DFT results

With vdW-DF-C09, we obtain for ZrSi₂N₄ [Pm] (remark: doubtful: it includes the strain energy of another functional's geometry) an E_form of -1.32 eV/atom.
Calculations on AuCu3Sn4 [P-3m1] with DFT (PBE) yield an E_form of -0.07 eV/atom.
Calculations on a free-standing 2D crystal of ordered Cd₀.₅Zn₀.₅Cl₂ [C2/m] (1L) with MACE-MPA-0+D3(BJ) (machine-learned potential) yield an E_form of -1.22 eV/atom.
Calculations on TaAs₂ [C2/m] with DFT (PBEsol) (remark: doubtful: it includes the strain energy of another functional's geometry) yield an E_form of -0.51 eV/atom.
With DFT (PBEsol), we obtain for SnSi₂Ge₃ [Pmn2₁] (remark: doubtful: it includes the strain energy of another functional's geometry) an E_form of 0.05 eV/atom.
With rev-vdW-DF2, we obtain for a free-standing 2D crystal of ordered CrSe₀.₅Te₀.₅ [P4mm] (1L) an E_form of -0.04 eV/atom.
With DFT-LDA, we obtain for a free-standing 2D crystal of MnFePBr [Pmm2] (1L) (remark: doubtful: it includes the strain energy of another functional's geometry) an E_form of 0.02 eV/atom.
Calculations on NiCu2 [Fm-3m] with DFT (PBE) yield an E_form of 0.44 eV/atom.
Calculations on YSbO₄ [P2/c] with MACE-MPA-0+D3(BJ) (machine-learned potential) yield an E_form of -2.64 eV/atom.
With PET-MAD-S 1.6+D3(BJ) (machine-learned potential), we obtain for ordered BiSbSe₀.₅S₁.₅Te [Pm] an E_form of -0.28 eV/atom.
With SevenNet-l3i5 (machine-learned potential), we obtain for Hf4Nb2CN5 [P3m1] an E_form of -1.44 eV/atom.
Calculations on hexagonal antiperovskite BiBa₃N with DFT (PBEsol) yield an E_form of -0.93 eV/atom.
With DFT (PBEsol), we obtain for ordered Hf₀.₅Zr₀.₂₅Ti₀.₂₅N [P2/m] an E_form of -1.94 eV/atom.
With PBE+D3(BJ), we obtain for a free-standing 2D crystal of ordered SbCl₁.₅I₁.₅ [P31m] (1L) an E_form of -0.73 eV/atom.
With DFT-LDA, we obtain for Ta2ReMoS8 [Cm] (remark: doubtful: it includes the strain energy of another functional's geometry) an E_form of -1.13 eV/atom.
With SevenNet-l3i5 (machine-learned potential), we obtain for Hf2Ge3SiN8 [R-3m] an E_form of -0.53 eV/atom.